bare (110) face of tungsten, MoCl5 adsorbed on a full inhibitor layer of butylsilane (bound by SiH3(nBu) → SiC4H11* + ½ H2; 4.7 per nm²), less one molecule per cell,, supercell area of 1.48 nm²
functional: r2SCAN+rVV10
remark: the adsorbed precursor is ionized, so this holds only at about one per cell; the reference layer relaxed to a lower form
shortest distance from the molecule's Cl to an inhibitor's H: 2.60 Å
precursor Mo height relative to the top of the undisturbed layer (highest heavy atom): -0.3 Å
Q_Bader(adsorbate): -0.83 e

bare cubic TaN(100), distorted, MoCl5 adsorbed on a full inhibitor layer of 3-hexyne (bound by hexyne → C6H9* + ½ H2; 3.2 per nm²), 1.54 nm² cell
functional: r2SCAN+rVV10
remark: the adsorbed precursor is ionized, so this holds only at about one per cell; the ideal slab's distortion is peculiar to this cell
shortest distance from the molecule's Cl to an inhibitor's H: 2.60 Å
precursor Mo height relative to the top of the undisturbed layer (highest heavy atom): 1.7 Å
Q_Bader(adsorbate): -0.79 e

wz-CoO(0001) with 5.7 bridging OH nm⁻², as a model of the native oxide on cobalt, MoCl5 adsorbed on a full inhibitor layer of 3-hexyne (bound by hexyne + H* → C6H11*; 2.8 per nm²), supercell area of 1.40 nm²
functional: r2SCAN+rVV10
remark: the adsorbed precursor is ionized, so this holds only at about one per cell
shortest distance from the molecule's Cl to an inhibitor's H: 2.63 Å
precursor Mo height relative to the top of the undisturbed layer (highest heavy atom): 1.9 Å
Q_Bader(adsorbate): -0.56 e

amorphous HfO2 with 6.7 OH/nm², HfCl4 adsorbed on a full inhibitor layer of 1-hexyne (bound by BuCCH + OH* → C6H9* + H2O; 5.0 per nm²), less one molecule per cell,, supercell area of 1.19 nm²
functional: r2SCAN+rVV10
remark: it binds more strongly between the inhibitors; one patch of a glass that a learned potential made
shortest distance from the molecule's Cl to an inhibitor's H: 2.76 Å
precursor Hf height relative to the top of the undisturbed layer (highest heavy atom): -0.2 Å
Q_Bader(adsorbate): 0.00 e

bare (110) face of molybdenum, MoCl5 adsorbed on a full inhibitor layer of butyltrihydroxysilane (bound by Si(nBu)(OH)3 → SiC4H11O3* + ½ H2; 5.2 per nm²), supercell area of 1.54 nm²
functional: r2SCAN+rVV10
remark: the adsorbed precursor is ionized, so this holds only at about one per cell; the reference layer relaxed to a lower form
shortest distance from the molecule's Cl to an inhibitor's H: 2.50 Å
precursor Mo height relative to the top of the undisturbed layer (highest heavy atom): 1.7 Å
Q_Bader(adsorbate): -0.73 e

bare TiN(100) surface, MoCl5 adsorbed on a full inhibitor layer of benzoic acid (bound by PhCOOH → C7H5O2* + ½ H2; 5.6 per nm²), less one molecule per cell,, supercell area of 1.78 nm²
functional: r2SCAN+rVV10
remark: the adsorbed precursor is ionized, so this holds only at about one per cell
shortest distance from the molecule's Cl to an inhibitor's H: 2.70 Å
precursor Mo height relative to the top of the undisturbed layer (highest heavy atom): 3.2 Å
Q_Bader(adsorbate): -0.83 e

bare TiSi2(001) in the C54 phase, MoO2Cl2 adsorbed on a full inhibitor layer of butylphosphonic acid (bound by BuPO3H2 → PC4H10O3* + H*; 3.8 per nm²), less one molecule per cell,, supercell area of 1.57 nm²
functional: r2SCAN+rVV10
remark: the slab has a lower form
shortest distance from the molecule's Cl to an inhibitor's H: 2.11 Å
shortest distance from the molecule's Cl to the surface's Ti: 2.47 Å
shortest distance from the molecule's Mo to an inhibitor's O: 1.98 Å
precursor Mo height relative to the top of the undisturbed layer (highest heavy atom): -4.8 Å
Q_Bader(adsorbate): -0.44 e

bare (111) face of rhodium, MoCl5 adsorbed on a full inhibitor layer of butanethiol (bound by BuSH → C4H9S* + ½ H2; 7.0 per nm²), less one molecule per cell,, supercell area of 0.99 nm²
functional: r2SCAN+rVV10
remark: r2SCAN+rVV10's magnetism here may be an artefact; the adsorbed precursor is ionized, so this holds only at about one per cell; the reference layer relaxed to a lower form
shortest distance from the molecule's Cl to an inhibitor's H: 2.75 Å
precursor Mo height relative to the top of the undisturbed layer (highest heavy atom): 2.8 Å
Q_Bader(adsorbate): -0.53 e